First-principles data

| crystal | space group | system | theory | result |
|---|---|---|---|---|
| Mg$_2$Al$_3$GaTe$_8$ (magnesium aluminum gallium telluride) | #5 | - | r²SCAN | harmonic mean of the directional hole effective masses 0.748 mₑ; ΔE$_{mix}$ vs. I-4 MgGa$_2$Te$_4$ and I-4 MgAl$_2$Te$_4$ 0.808 meV per atom |
| stannite-type CZTSe | - | $\mathrm{P_{Sn}}$ defect, 1 in 4 | MACE-MPA-0 (machine-learned potential) | substitutional energy 1.59 eV |